Y4IrCu3 in Pmm2
functional: r2SCAN meta-GGA
plasma energy ħω_p: 3.40 eV
rms band velocity at the Fermi level: 3.93 ×10⁵ m/s
resistivity–mean free path product (ρλ): 17.9 ×10⁻¹⁶ Ω m²
lowest plasma frequency ω_p: 2.09 eV
maximum plasma frequency: 4.07 eV
resistivity × MFP along the best axis: 13.4 ×10⁻¹⁶ Ω m²

tetragonal Zn2Ga2Sn in I4/mmm
functional: r2SCAN meta-GGA
occupation n_5s per Sn atom: 1.6
occupied Sn 5s band centre relative to E_F: -6.26 eV
occupation n_5p per Sn atom: 2.1
occupied Sn 5p band centre relative to E_F: -3.63 eV

tetragonal LiPaAsN in P4/nmm
functional: r2SCAN meta-GGA
theoretical minimum direct energy gap: 0.29 eV
theoretical E_g (with SOC): 0.17 eV

hexagonal RbAuTe in P6_3/mmc
functional: r²SCAN+rVV10
opaque-surface solar absorptance α_sol: 75 %
fraction of daylight transmitted by a 10-nm-thick film: 66 %
width of the photon-energy range with hyperbolic dispersion: 0.00 eV
mean ε2 over 800–2500 nm (interband only, no Drude term): 6.6

rhombohedral MnHfO3 in R-3
functional: r²SCAN+U
net spin moment: 0.00 Bohr magnetons per atom

orthorhombic BaSrSn in Pnma
functional: r2SCAN meta-GGA
theoretical lowest direct energy gap with spin–orbit effects: 0.50 eV

LaIrSn3 in I4mm
functional: r2SCAN meta-GGA
plasma energy ħω_p: 3.22 eV
rms band velocity at the Fermi level: 5.67 ×10⁵ m/s
resistivity–mean free path product (ρλ): 27.7 ×10⁻¹⁶ Ω m²
lowest plasma frequency ω_p: 3.08 eV
maximum plasma frequency: 3.49 eV
resistivity × MFP along the best axis: 22.1 ×10⁻¹⁶ Ω m²

monoclinic AgGa5Se8 in C2
functional: r²SCAN shifted to the HSE06 gap
theoretical absorption onset energy minus bandgap: 0.56 eV
threshold energy for direct absorption of 10 per micrometer: 2.86 eV
α at 589 nm (direct transitions only): 1.3 per μm
photovoltaic efficiency limit of a 0.5 μm film from direct optical transitions: 21.1 %